Simulation summary

| Crystal | Space group | Case | Method | Remark | Result |
|---|---|---|---|---|---|
| amorphous In-Ga-Zn oxide (In:Ga:Zn = 1:2:1) | - | O atom (bonded to 1 In, 1 Ga and 2 Zn; 2.78 Å from the defect) at an O vacancy with one H 2.4 Å away (charge -1; as H on metal; the missing O was bonded to 3 Ga; the metals nearest to the vacant site are Ga at 1.4 Å, Zn at 2.0 Å, Ga at 2.3 Å, Zn at 3.0 Å and Ga at 3.2 Å) | r2SCAN meta-GGA | not checked against measurements; a learned potential made the glass; metals trap two of the electrons, and in HSE06 such forms are almost never as stable as charge +1; without the cell's charged background, about 0.2 eV higher per unit of positive charge; with the core hole its sign may differ | initial-state O 1s core-level shift (CLS) from the mean O binding energy in the defect-free film 0.29 eV; initial-state ΔBE(O 1s) vs. the same atom without the defect 0.17 eV |
| wurtzite-phase AlN(0001) layer between two palladium (001) contacts held at the same potential | - | film thickness 8 cation planes, face-centered cubic palladium strained in-plane to match the film, atomically sharp interfaces, single-domain state | PBEsol on r2SCAN+rVV10 geometries | the same calculation in HSE06 missed its lab check | EC − EF at the interface that the polarisation points away from 3.10 eV; electron barrier height for polarization directed toward the interface 2.65 eV; depth of the valence-band maximum below the electrode Fermi level (P away from the interface) 1.11 eV; φBp at the interface where P points from the film into the electrode 1.55 eV |
| an As vacancy with added H near the interface of pseudomorphic In0.5Ga0.5As on InP(001) | - | 0.8 Å into the In0.5Ga0.5As from interface 1 | HISS | one site in one model; its depth differs with its charge; not checked against measurements | E_bind of H (isolated-atom reference, positive = stable against loss of the atom), same charge +2 with and without the atom 3.00 eV; Eb vs. free H atom (EF = EV of In0.5Ga0.5As, positive when bound) 2.73 eV |
| F-dosed single-layer MoS2, 2.9 F per nm² | - | recoil ejection of MoF3S from the surface, one run with MoF3S recoiling as a unit at an initial 2.295 eV along the outward normal, bound to the surface by 1 Mo–S bond, its Mo starting 1.57 Å below the uppermost atom, 1.40 nm² supercell at 0 K | r2SCAN molecular dynamics | - | force on MoF3S at 37.46 fs (positive back toward the surface) 1.83 eV/Å; force on MoF3S at 83.23 fs (positive back toward the surface) 1.56 eV/Å; force on MoF3S at 158.42 fs (positive back toward the surface) 0.38 eV/Å |
| hydroxylated α-Al2O3(0001) (15.3 bridging OH nm⁻²) | - | reaction O-H* + B(OiPr)3 → O-B(OiPr)2* + iPrOH (first ligand exchange), periodic cell with a 1.37 nm² cross section | rev-vdW-DF2//r2SCAN+rVV10 | not checked against measurements | reactant adsorption energy (negative if bound) -0.85 eV; final-state energy with the by-product desorbed, referenced to the isolated reactants -0.09 eV; E(separated products) − E(separated reactants) at the best site found -0.25 eV; pre-desorption reaction energy E_rxn (vs. separated reactants) -0.78 eV; energy of desorption of the volatile reaction product 0.69 eV |
| hydrolytic cleavage of the silicon–oxygen bond of the SiGe model compound SiH2(GeH3)-OH by H2O in an aqueous medium | - | alternative direct route with no adduct rather than the lowest route found, in neat water with 3 additional explicit waters | LC-ωPBE-D3(BJ)/SMD//B3LYP-D4 | this method missed its lab check | maximum Gibbs energy rise from the reactants or any minimum to a later transition state at 25 °C 92.3 kJ/mol |
| substitutional Ag at the Σ5(310)[001] symmetric tilt grain boundary in fcc Cu | - | boundary area 0.20 nm² per silver atom, laterally clamped tension normal to the boundary at 0 K, bicrystal with 40 sites, least width 3.6 Å, boundary spacing 12 Å, clean bicrystal length as gauge length, tension counted positive | RPBE | not fully relaxed | normal stress σ at a strain of 18% 8.7 GPa |
| indium zinc oxide (amorphous, 1 In per 2 Zn) | - | O atom (bonded to 4 Zn; 3.81 Å from the defect) at interstitial H (charge -1; as a hydroxyl; nearest metals In at 2.4 Å, Zn at 2.5 Å, Zn at 2.5 Å, In at 2.6 Å and Zn at 3.4 Å) | r2SCAN meta-GGA | not checked against measurements; a learned potential made the glass; it may ionize in a larger cell; metals trap two of the electrons, and in HSE06 such forms are almost never as stable as charge +1; without the cell's charged background, about 0.2 eV higher per unit of positive charge; with the core hole its sign may differ | initial-state O 1s core-level shift (CLS) from the mean O binding energy in the defect-free film 0.26 eV; initial-state ΔBE(O 1s) vs. the same atom without the defect 0.03 eV |
| gallium antimonide (GaSb) | F-43m, No. 216 | biaxial tension, εxx = εyy, σzz = 0, z ⊥ (111) | r2SCAN meta-GGA | on a k-mesh that may miss the band edges | calculated band-gap energy under 10% equibiaxial strain 0.00 eV; calculated band-gap energy under 12% equibiaxial strain 0.00 eV; calculated band-gap energy under 14% equibiaxial strain 0.00 eV; calculated band-gap energy under 16% equibiaxial strain 0.00 eV; calculated band-gap energy under 18% equibiaxial strain 0.00 eV; calculated band-gap energy under 20% equibiaxial strain 0.00 eV |
| gaseous Cr(CO)5 | - | name: pentacarbonylchromium | binary-encounter-Bethe (BEB) theory on Hartree-Fock orbitals with an ωB97M-V threshold | not checked against measurements; its ionization threshold is unsure | total EI cross section (8 eV) 0.0119 Å²; total EI cross section (10 eV) 0.502 Å²; total EI cross section (12 eV) 1.07 Å²; total EI cross section (15 eV) 1.79 Å²; total EI cross section (20 eV) 3.76 Å² |
| HfO2 in the polar orthorhombic (Pca2₁) phase with anion-site C (3.12%) and compensating vacancies on 3.12% of the O sites | - | stress-free Hf32C2O60 cell, monodomain, 1 = long axis, 3 = polarization direction with fluorite as the nonpolar reference | r2SCAN meta-GGA | not checked against measurements | C11 386 GPa; C22 398 GPa; C33 400 GPa; C23 132 GPa; C13 115 GPa; C12 151 GPa |
| amorphous LaAlO3 | - | reaction La-O + HBr → La-Br + H-O of one molecule with one La-O bond, at one 2.32 Å bond picked for a low product, with the attacked La bonded to 6 O, and the leaving O to 4 La at angles of 108°, 112° and 126° to the bond | r2SCAN on r2SCAN+rVV10 geometries | the same calculation in r2SCAN+rVV10 missed its lab check on reaction energies; a learned potential made the glass; other bonds change too; the search is unsure in glasses with a metal; the molecule falls apart with no barrier; the attacked bond doesn't fully break | overall reaction energy from the free gas molecule and guest-free glass to the product (negative if downhill) -0.87 eV |